We ran optPBE-vdW on MgCdZnSe3 in Imm2 and found that its formation enthalpy is -0.9 eV per atom.
When rutile GeO2 in P42/mnm (+4.5% shear strain between [001] and [110]) is calculated with rigid-ion Morse (force field), the E_strain is 10.08 meV atom⁻¹ and the τ is 7.652 GPa.
When Li5Cd4 in P-3m1, trigonal is calculated with MACE-MPA-0 (machine-learned potential), the cell volume per atom is 19 Å³ per atom.
We ran DFT-HSE06 on TiMoRu2 in Cmcm, orthorhombic and found that its formation enthalpy is -0.4 eV per atom.